bcc Mo Σ3 (111)[1-10] symmetric tilt grain boundary containing Ni solute, ground-state interstitial site, Γ = 1/0.69 atoms/nm²
functional: DFT-r2SCAN
remark: this method missed its lab check
segregation energy from a substitutional site in bulk Mo (negative if bound): -1.31 eV